Simulation summary

Task: estimate the ωB97M-V with measured sublimation enthalpies result for the reaction Ir(acac)3(g) + 15/2 H2(g) → Ir(s) + 6 CO(g) + 9 CH4(g) (acac: acetylacetonate) (remark: this method missed its lab check).
Answer: ΔH_rxn(298 K) -2.85 eV

Q: What does ωB97M-V with measured sublimation enthalpies give for the reaction Mo(CH2CHCH2)Cp(CO)2(g) + 5 NH3(g) → Mo(s) + CH2CCH2(g) + 5 HCN(g) + 2 CO(g) + 8 H2(g) (remark: this method missed its lab check)?
A: The ΔH_rxn(298 K) is 10.54 eV.

Q: What does ωB97M-V with measured sublimation enthalpies and rev-vdW-DF2's formation energy of the solid give for the reaction 5 MoO2Br2(g) + 18 SiHCl3(g) + 18 H2(g) → Mo5Si3(s) + 5 SiBr2(g) + 10 SiO(g) + 54 HCl(g) (remark: this method missed its lab check)?
A: The ΔH_rxn(298 K) is 47.13 eV.

Task: estimate the ωB97M-V with measured sublimation enthalpies result for the reaction Rh(C2H4)2(acac)(g) + 7 O2(g) → Rh(s) + 7 CO2(g) + 2 CO(g) + 15/2 H2(g) (acac: acetylacetonate) (remark: this method missed its lab check).
Answer: ΔH_rxn(298 K) -27.59 eV

Q: What does ωB97M-V with measured sublimation enthalpies give for the reaction Ru(dmpd)2(g) + 28 H2O(g) → Ru(s) + 14 CO2(g) + 39 H2(g) (dmpd: 2,4-dimethylpentadienyl) (remark: this method missed its lab check)?
A: The ΔH_rxn(298 K) is 12.09 eV.

Task: estimate the CCSD(T) with measured sublimation enthalpies and rev-vdW-DF2's formation energy of the solid result for the net deposition reaction TiF4 (g) + 4 SiH2I2 (g) -> TiSi2 (s) + 2 SiF2 (g) + 4 H2 (g) + 4 I2 (g).
Answer: ΔH_rxn(298 K) 6.61 eV

Q: What does ωB97M(2) with measured sublimation enthalpies and rev-vdW-DF2's formation energy of the solid give for the reaction Ta(CH3)3Cl2(g) + 6 SiH3Cl(g) → TaSi2(s) + 3 SiH2Cl2(g) + SiCl2(g) + 9/2 H2(g) + 3 CH4(g) (remark: the same calculation in ωB97M-V missed its lab check)?
A: The ΔH_rxn(298 K) is -2.84 eV.

Task: estimate the ωB97M(2) with measured sublimation enthalpies and rev-vdW-DF2's formation energy of the solid result for the reaction 5 Al(CH3CH(CH2)CH3)3(g) + ScCp2Cl(g) → Al3Sc(s) + AlCp(g) + AlCl(g) + CpH(g) + 15 CH3C(CH2)CH3(g) + 7 H2(g) (remark: the same calculation in ωB97M-V missed its lab check).
Answer: ΔH_rxn(298 K) 13.82 eV

Task: estimate the CCSD(T) with measured sublimation enthalpies and rev-vdW-DF2's formation energy of the solid result for NbBr5(g) + 9/2 SiH3CH3(g) → NbSi2(s) + 5/2 SiBr2(g) + 27/4 H2(g) + 9/2 CH3(g).
Answer: ΔH_rxn(298 K) 9.82 eV

Task: estimate the CCSD(T) with measured sublimation enthalpies and rev-vdW-DF2's formation energy of the solid result for the reaction Mo(CO)6(g) + 2 SiCl4(g) + 4 H2(g) → MoSi2(s) + 6 CO(g) + 8 HCl(g).
Answer: ΔH_rxn(298 K) 6.86 eV

Q: What does ωB97M-V with measured sublimation enthalpies and rev-vdW-DF2's formation energy of the solid give for the reaction Co(acac)2(g) + 2 SiH3N(CH3)2(g) → CoSi2(s) + 2 CH3NCH2(g) + 3 C2H2(g) + 4 CO(g) + 8 H2(g) (acac: acetylacetonate) (remark: this method missed its lab check)?
A: The ΔH_rxn(298 K) is 11.98 eV.

Q: What does CCSD(T) with measured sublimation enthalpies and rev-vdW-DF2's formation energy of the solid give for the reaction Ti(N(CH3)2)4(g) + 3 [Al(CH3)2Cl]2(g) + 5/2 H2(g) → Al3Ti(s) + 3 Al(CH3)Cl2(g) + 4 CH3NCH2(g) + 9 CH4(g)?
A: The ΔH_rxn(298 K) is 3.58 eV.

Q: What does CCSD(T) with measured sublimation enthalpies and rev-vdW-DF2's formation energy of the solid give for the reaction Ru(EtCp)2(g) + SiCl4(g) + H2(g) → RuSi(s) + 2 cyclo[C(CHCH3)CHCHCHCH](g) + 4 HCl(g)?
A: The ΔH_rxn(298 K) is 4.43 eV.

Task: estimate the ωB97M-V with measured sublimation enthalpies and rev-vdW-DF2's formation energy of the solid result for the reaction 2 RuCp2(g) + 3 SiH4(g) → Ru2Si3(s) + 2 CpH(g) + 5 C2H4(g) (remark: this method missed its lab check).
Answer: ΔH_rxn(298 K) -3.36 eV

Task: estimate the CCSD(T) with measured sublimation enthalpies and rev-vdW-DF2's formation energy of the solid result for the reaction RhH(PF3)4(g) + Al(C2H5)3(g) → RhAl(s) + 4 PF3(g) + 3 C2H4(g) + 2 H2(g).
Answer: ΔH_rxn(298 K) 2.04 eV

Task: estimate the ωB97M-V with measured sublimation enthalpies and rev-vdW-DF2's formation energy of the solid result for the reaction Co(iPr-dad)2(g) + SiH3N(CH3)2(g) → CoSi(s) + 2 CH3CH(CH3)NCCHNC(CH3)CH3(g) + CH3NCH2(g) + 4 H2(g) (iPr-dad: 1,4-diisopropyl-1,4-diazabutadiene) (remark: this method missed its lab check).
Answer: ΔH_rxn(298 K) 3.60 eV

Task: estimate the ωB97M-V with measured sublimation enthalpies and rev-vdW-DF2's formation energy of the solid result for the reaction 3 MoCl4(g) + SiHCl3(g) + 7 H2(g) → Mo3Si(s) + 15 HCl(g) (remark: this method missed its lab check).
Answer: ΔH_rxn(298 K) -0.71 eV

Q: What does CCSD(T) with measured sublimation enthalpies and rev-vdW-DF2's formation energy of the solid give for the reaction 2 Ni(tmeda)Cl2(g) + 10 Al(CH3)2Cl(g) → Ni2Al3(s) + 7 Al(CH3)Cl2(g) + 2 tmeda(g) + 13 CH3(g) (tmeda: tetramethylethylenediamine)?
A: The ΔH_rxn(298 K) is 18.13 eV.

Task: estimate the ωB97M-V with measured sublimation enthalpies and rev-vdW-DF2's formation energy of the solid result for the reaction 2 Rh(C2H4)2Cp(g) + 9 AlH3(N(CH3)3)(g) → Rh2Al9(s) + 2 CpH(g) + 9 N(CH3)3(g) + 4 C2H4(g) + 25/2 H2(g) (remark: this method missed its lab check).
Answer: ΔH_rxn(298 K) -4.43 eV

Q: What does ωB97M(2) with measured sublimation enthalpies and rev-vdW-DF2's formation energy of the solid give for the reaction Cu(hfac)(vtms)(g) + 3/2 [AlCl3]2(g) + 7/2 H2(g) → CuAl2(s) + Al(hfac)Cl2(g) + vtms(g) + 7 HCl(g) (hfac: hexafluoroacetylacetonate, vtms: vinyltrimethylsilane, SiC5H12) (remark: the same calculation in ωB97M-V missed its lab check)?
A: The ΔH_rxn(298 K) is 7.01 eV.

Q: What does ωB97M-V with measured sublimation enthalpies give for the reaction 5 Al(C2H5)3(g) + TaBr5(g) → Ta(s) + 5 Al(C2H5)2Br(g) + 5/2 C2H4(g) + 5/2 C2H6(g) (remark: this method missed its lab check)?
A: The ΔH_rxn(298 K) is -2.71 eV.

Task: estimate the ωB97M-V with measured sublimation enthalpies and rev-vdW-DF2's formation energy of the solid result for the reaction WCl5(g) + 2 SiCl4(g) + 13/2 H2(g) → WSi2(s) + 13 HCl(g) (remark: this method missed its lab check).
Answer: ΔH_rxn(298 K) 4.88 eV

Task: estimate the CCSD(T) with measured sublimation enthalpies and rev-vdW-DF2's formation energy of the solid result for the reaction Ni(CH2CHCH2)Cp(g) + 15/4 Al(CH3)3(g) → NiAl(s) + 11/4 Al(CH3)2Cp(g) + 27/4 H2(g).
Answer: ΔH_rxn(298 K) 0.94 eV

Task: estimate the ωB97M(2) with measured sublimation enthalpies and rev-vdW-DF2's formation energy of the solid result for the reaction AlH3(N(CH3)3)(g) + RuO4(g) → RuAl(s) + 1/6 N(CH3)3(g) + 5/6 CH3NCH2(g) + 5/6 CO(g) + 19/6 H2O(g) (remark: the same calculation in ωB97M-V missed its lab check).
Answer: ΔH_rxn(298 K) -6.26 eV

Q: What does ωB97M-V with measured sublimation enthalpies and rev-vdW-DF2's formation energy of the solid give for the reaction Ir(CH2CHCH2)3(g) + AlH(CH3)2(g) → IrAl(s) + 11/2 C2H4(g) (remark: this method missed its lab check)?
A: The ΔH_rxn(298 K) is -1.34 eV.

Task: estimate the ωB97M-V with measured sublimation enthalpies and rev-vdW-DF2's formation energy of the solid result for the reaction Ni(PF3)4(g) + 2/3 Si3H8(g) → NiSi2(s) + 4 PF3(g) + 8/3 H2(g) (remark: this method missed its lab check).
Answer: ΔH_rxn(298 K) -0.55 eV

Q: What does ωB97M-V with measured sublimation enthalpies and rev-vdW-DF2's formation energy of the solid give for the reaction 5/2 [AlCl3]2(g) + TiF4(g) + 7/2 H2(g) → TiAl(s) + 4 AlCl2F(g) + 7 HCl(g) (remark: this method missed its lab check)?
A: The ΔH_rxn(298 K) is 9.59 eV.